Within WC, a (101) slab of tetragonal Pb2AlTi5 [I4/mcm] (4.6 Å film) is found to have a density of states within about 0.2 eV of the Fermi energy of 1.466 states/eV per atom.
Mg2Zn2Al [P4/mbm] was studied in r2SCAN meta-GGA, where its density of states within about 0.2 eV of the Fermi energy equals 0.354 states/eV per atom.